Formula & Symmetry & Method & Hole effective mass mh* harmonically averaged over directions [m₀] \\
\hline
Ga3B2As4Sb & Cm & DFT (PBEsol) & 0.145 \\